First-principles data

Al$_4$BSbAs$_4$ [Imm2] by r2SCAN meta-GGA (remark: doubtful: it includes the strain energy of another functional's geometry) → energy of mixing from Al4BSb5 and Al4BAs5 in the Imm2 structure -27.46 meV/atom
Al4BSb3As2 [Cm] by PBE+D4 (remark: doubtful: it includes the strain energy of another functional's geometry) → energy of mixing from Al4BSb5 and Al4BAs5 in the Imm2 structure 0.838 meV/atom